First-principles data

crystal	symmetry	method	ab-plane effective electron mass [m₀]
LaIBrF	R3m, No. 160	r2SCAN+rVV10	5.1